DFT results

With r²SCAN, we obtain for hexagonal ZnS in P63mc (wurtzite, uniaxial tension along [10-10], all other stress components relaxed) a shortest Zn-S distance (among the unstrained crystal's neighbours, at the highest stress) of 2.33 Å and a longest Zn-S distance (among the unstrained crystal's neighbours, at the highest stress) of 2.57 Å.